WMo3Se2Te6 [Imm2] by r²SCAN+rVV10 (remark: doubtful: it includes the strain energy of another functional's geometry) => ΔHf -0.3 eV atom⁻¹
TlBiCr2O6 [Pmm2] by PET-OMat-S (machine-learned potential) => VRH shear modulus G 35.68 GPa, VRH-averaged elastic modulus E 90.29 GPa, Poisson's ratio (Hill) 0.265, vL (polycrystal) 3.859 km s⁻¹, transverse sound velocity vt of the polycrystalline aggregate 2.182 km s⁻¹, θD from elastic constants 302.8 K
KSrNbBiO6 [F-43m] by r²SCAN => V/N 15 Å^3/atom
Cd8Se3Te5 [Pm], Pm chemical order, 54% hetero-pairs by MACE-MPA-0 (machine-learned potential) => V/N 34 Å^3/atom
BaSrHg10 [P6/mmm] by GGA-PBEsol => D(E) averaged from about 0.4 eV below to about 0.4 eV above EF 0.422 states/eV per atom
B2 NiAl [Pm-3m] by DFT-LDA => D(E) averaged from about 0.2 eV below to about 0.2 eV above EF 0.395 states/eV per atom, average vF 7.269 10⁵ m/s
BaSrFeH6 [F-43m] by GGA-PBEsol => ΔHf -0.5 eV atom⁻¹
tin monosulfide (SnS), free-standing 2D crystal by optB86b-vdW => electron effective mass m* 0.87 m0
PtAuPd2Zn4 [Pmmm] by PET-OMat-S (machine-learned potential) => V/N 15 Å^3/atom
Ca3AsSb [Pm-3m], uniaxially strained by -2.4% along [110] by GGA-PBEsol => calculated band gap Eg 0.3 eV
ZrSn4S8Se2 [P3m1] by PBE+D3(BJ) => electron effective mass m* 0.58 m0
K3Ca2SbO6 [Fddd], +3.38% shear strain between [001] and [010] by GGA-PBEsol (remark: doubtful) => directional harmonic mean hole mass ⟨1/mh*⟩⁻¹ 2.658 m0
CdMg4S4Te [R3m], +2% biaxial (0001) strain at constant perpendicular cell length by PET-OMAD-S+D3(BJ) (machine-learned potential) => E(ε) − E(0) 7.010 meV per atom, mean biaxial stress (tension positive) 2.242 GPa
sodium bismuth titanate (NaBiTi2O6) [C2/m], (100) biaxial strain, ε = +1% by CHGNet 0.3.0 (machine-learned potential) => E(ε) − E(0) 1.135 meV per atom, mean biaxial stress (tension positive) 1.084 GPa
V2WMoS8 [P-6m2], uniaxially strained by -1% along [1-100] by PBE+D3(BJ) => strain averaged over the two transverse directions 0.186 %
LaMn2Si2 [I4/mmm] by WC => magnetic moment per atom 0.7 Bohr magnetons per atom; vs lab value: saturation moment per atom = 0.616 μB (ThCr2Si2 type, powder, 4.2 K, at 20 kOe, Faraday method)
SnAsGe2 [Pmm2] by DFT-LDA => ΔHf 0.1 eV atom⁻¹
Pb2ZrSnO6 [P4mm], (110) biaxial strain, ε = -1% by GGA-PBE => calculated band gap Eg 2.3 eV
PdS2 [I41/amd] by GGA-PBEsol => D(E) averaged from about 0.2 eV below to about 0.2 eV above EF 0.767 states/eV per atom
rock salt strontium sulfide, at 3 gigapascals by DFT-LDA => directional harmonic mean hole mass ⟨1/mh*⟩⁻¹ 0.487 m0
zinc blende cadmium oxide by GGA-PBE => VRH shear modulus G 18.40 GPa, VRH-averaged elastic modulus E 51.81 GPa, C11 104.5 GPa, C12 88.13 GPa, C44 31.42 GPa, Poisson's ratio (Hill) 0.408
zinc blende gallium arsenide [F-43m] by GGA-PBE => bulk modulus B0 61 GPa; vs lab value: bulk modulus = 75.2 GPa (300 K)
NbAu7 [Im-3m] by revPBE => ΔHf 0.2 eV atom⁻¹
ThP2 [P4/nmm] by r²SCAN => ΔHf -1.2 eV atom⁻¹